{"formula": "cubic boron phosphide", "case": "(100) facet", "xc": "r2SCAN+rVV10", "remark": "may be polar", "E_surf [J/m2]": 2.6}
{"formula": "Cu₂MgIn₂S₅", "sg": "Cm", "case": "(312) facet", "xc": "r2SCAN+rVV10", "E_surf [J/m2]": 0.7}
{"formula": "Sc₄Zn", "sg": "I4/mmm", "case": "(103) facet", "xc": "DFT-r2SCAN", "E_surf [J/m2]": 1.3}
{"formula": "CsRh₄Sb₁₂", "sg": "Im3̄", "case": "(110) facet", "xc": "DFT-r2SCAN", "E_surf [J/m2]": 0.8}